1. Sc<sub>2</sub>PdZn<sub>3</sub> (space group #69): DFT-r2SCAN ρ<sub>calc</sub> 6.40 g/cm3